Calculated properties

Q: What does PET-OMat-S (machine-learned potential) give for tetragonal ordered Sn₀.₂₅Ge₀.₇₅ (P-4m2, no. 115)?
A: The E_f is 0.0 eV per atom.

Task: estimate the r2SCAN+rVV10 result for hexagonal Ga₂NCl (P-6m2, no. 187).
Answer: E_f -0.4 eV per atom

Task: estimate the PBE+D3 result for InGa2AlSe6 (Cm).
Answer: E_f -0.5 eV per atom

Q: What does MACE-MPA-0 (machine-learned potential) give for tetragonal BiAlZr₂Te₂ (P-4m2, no. 115)?
A: The E_f is -0.6 eV per atom.

Q: What does PBEsol give for Mg2Pb2SeTe3 (Fmm2)?
A: The E_f is -0.5 eV per atom.

Q: What does AM05 give for hexagonal PdLuGe (P6₃mc, no. 186)?
A: The E_f is -0.9 eV per atom.

Q: What does r2SCAN give for rhombohedral GaInAsSb (R3m, no. 160) (remark: doubtful: it includes the strain energy of another functional's geometry)?
A: The E_f is -0.2 eV per atom.

Q: What does PET-OMat-S (machine-learned potential) give for rhombohedral Al₁₀CuMo (R-3, no. 148)?
A: The E_f is -0.1 eV per atom.

Q: What does PBE give for tetragonal NbHfSi₂O₈ (P-4m2, no. 115)?
A: The E_f is -2.4 eV per atom.

Task: estimate the r2SCAN+D3(BJ) result for Rb4CdAsP (R3m).
Answer: E_f -0.5 eV per atom

Q: What does PET-OMat-S (machine-learned potential) give for cubic MoMg₄N₄ (P-43m, no. 215)?
A: The E_f is -0.3 eV per atom.

Task: estimate the PBEsol result for GaAl2B2N5 (R3m) (R3m order with 12% unlike pairs).
Answer: E_f -0.9 eV per atom

Task: estimate the SevenNet-0 (machine-learned potential) result for hexagonal WSbBr (P-6m2, no. 187) (remark: doubtful: it includes the strain energy of another functional's geometry).
Answer: E_f 0.2 eV per atom

Q: What does PET-MAD-S 1.6 (machine-learned potential) give for trigonal HfHgNSb (P3m1, no. 156)?
A: The E_f is 0.2 eV per atom.

Task: estimate the PET-OMat-S (machine-learned potential) result for rhombohedral Co₃Cu (R-3m, no. 166).
Answer: E_f 0.1 eV per atom

Task: estimate the LDA result for monoclinic GaInSeTe (Cm, no. 8).
Answer: E_f -0.4 eV per atom